First-principles data

crystal, symmetry, method, result
Y6AuSe2S3, #12, DFT (r2SCAN), width of the hyperbolic frequency range 0.00 eV; absorptive part ε_2 of the interband dielectric function averaged from 800 to 2500 nm 31
Ba8Bi5Sb, #82, r2SCAN+rVV10, density of states at the Fermi level with spin-orbit coupling 0.56 per eV per atom
HfMn2B2, #139, DFT (r2SCAN), number of electrons in occupied 5d states per Hf atom 3.0; occupied Hf 5d band center relative to the Fermi level -3.68 eV; number of electrons in occupied 3d states per Mn atom 5.7; occupied Mn 3d band center relative to the Fermi level -3.18 eV; number of electrons in occupied 2p states per B atom 2.8; occupied B 2p band center relative to the Fermi level -4.12 eV
AgZnAsO4, #82, DFT (r2SCAN), basal-plane hole effective mass 1.7 mₑ; hole eff. mass (c direction) 27 mₑ
La5PdGa4, #123, DFT (r2SCAN), density of states at the Fermi level 0.45 per eV per atom
La4AsP3, Cmmm, r2SCAN+rVV10, zz component of the As electric-field-gradient tensor in its principal axis system 0.12 ×10²¹ V/m²; η of the EFG at As 0.12; As NQCC (absolute value) 0.879 MHz; highest NQR transition frequency for As 0.440 MHz
Ga4Al3, C2/m, DFT (r2SCAN), density of states at the Fermi level 0.34 per eV per atom
CuBr3, #2, r2SCAN+rVV10, average net Bader charge per Cu atom 0.78 e; average net Bader charge per Br atom -0.26 e
rocksalt praseodymium phosphide, -, r2SCAN+rVV10, intensity reflection coefficient at 450 nm 33 %; intensity reflection coefficient at 550 nm 32 %; intensity reflection coefficient at 633 nm 34 %; intensity reflection coefficient at 650 nm 34 %
Ta2FeRh, P4/mmm, DFT (r2SCAN), unscreened Drude plasma energy 4.27 eV; minimum unscreened plasma energy over polarizations 2.59 eV; lowest plasmon frequency 9.90 eV; negative of the ratio of the real to the imaginary part of the permittivity at 633 nm 0.01; solar absorptivity of the opaque material 38 %; visible transmittance T_vis at a film thickness of 10 nm 22 %
YScCo2Ge2, #164, DFT (r2SCAN), reflection dip wavelength λ_dip 480 nm; reflectance at the dip 36 %
Hf6RuZn, I4/mmm, DFT (r2SCAN), density of states at the Fermi level 0.68 per eV per atom